First-principles data

Formula	Space group	System	Theory	Remark	Formation energy [eV/atom]	experiment
Al$_{4}$Ni$_{2}$ScLu	#38	1 + 1 superlattice	SevenNet-l3i5 (machine-learned potential)	-	-0.7	-
AgMgAs	#129	-	DFT (PBEsol)	-	-0.3	-
NbMoNi6	P-3m1	2 + 2 superlattice	r2SCAN meta-GGA	-	-0.1	-
cubic Li₂YAg	No. 216	-	r2SCAN-L	doubtful: it includes the strain energy of another functional's geometry	0.0	-
Pd4Ag2ZnHg	Pmmm	3 + 3 superlattice	r2SCAN meta-GGA	-	-0.3	-
β-W-type InNb$_{3}$	-	-	DFT (PBEsol)	-	0.0	-
Cu$_{4}$Ge$_{2}$Se$_{3}$S$_{3}$	#25	2 + 2 superlattice	PET-OMAD-S (machine-learned potential)	-	-0.3	-
SnAg$_{5}$	#65	-	rMS-RPBEl	doubtful: it includes the strain energy of another functional's geometry	0.0	-
ordered Hf$_{0.5}$Zr$_{0.5}$B$_{2}$	#191	2 + 2 superlattice	MS2	doubtful: it includes the strain energy of another functional's geometry	-1.0	-
Ti3V3MoFe	R-3	2 + 2 superlattice	DFT-LDA	doubtful: it includes the strain energy of another functional's geometry	0.0	-
Au$_{2}$VTa$_{5}$	#115	-	DFT (PBEsol)	-	-0.1	-
AuCuAgS2	Pmmn	2 + 2 superlattice	DFT (PBEsol)	-	-0.1	-
vanadium dioxide(R)	-	-	HSE06 hybrid DFT	doubtful: it includes the strain energy of another functional's geometry	-2.5	formation enthalpy = -713 kJ/mol (tetragonal)
RuWTa$_{2}$Hf$_{2}$	#123	1 + 1 superlattice	r2SCAN meta-GGA	-	-0.3	-
HfSiC2	Pmc21	-	DFT (PBEsol)	-	-0.1	-
La$_{4}$GePTe$_{2}$	#65	-	r2SCAN meta-GGA	-	-1.6	-
GaInAg$_{2}$O$_{4}$	#10	1 + 1 superlattice	WC	doubtful: it includes the strain energy of another functional's geometry	-1.2	-
Sn$_{2}$Ag$_{3}$Cu$_{3}$	#25	1 + 1 superlattice	PET-OMat-S (machine-learned potential)	-	0.1	-
zirconium monosulfide	#194	-	RPA@r2SCAN	-	-1.8	-
GaNbTaC	#7	2 + 2 superlattice	vdW-DF3-opt1	doubtful: it includes the strain energy of another functional's geometry	-0.6	-
AuSF	#12	-	DFT-LDA	-	-0.5	-
TaCoMo	P-4m2	2 + 2 superlattice	r2SCAN meta-GGA	-	0.1	-
BaCa2SnO	P4/mmm	-	DFT (PBEsol)	-	-1.5	-
ordered Zr$_{0.5}$Ti$_{0.5}$Te	#187	1 + 1 superlattice	r2SCAN meta-GGA	-	-0.9	-
HfFeIr2Co2AlGa	P-4m2	1 + 1 superlattice	r2SCAN meta-GGA	-	-0.6	-
TaZrSTe$_{3}$	#156	-	rev-vdW-DF2	-	-0.8	-
Mn$_{2}$TaHf	#123	-	OFR2	doubtful: it includes the strain energy of another functional's geometry	-0.2	-
1T-platinum diselenide	-	-	BEEF-vdW	doubtful: it relaxed to a cell whose proportions differ from the given one's by over 8%	-0.3	-
BiSbNb$_{2}$O$_{8}$	#8	2 + 2 superlattice	HSE06 hybrid DFT	-	-2.2	-
Rb₂Al₂BiAsH₂	No. 6	3 + 3 superlattice	r2SCAN meta-GGA	-	-0.5	-
Ga$_{6}$CdLiCa$_{2}$	#115	2 + 2 superlattice	DFT (PBEsol)	-	-0.4	-
GaAlFe$_{2}$Cr$_{4}$	#59	2 + 2 superlattice	SevenNet-0 (machine-learned potential)	-	-0.1	-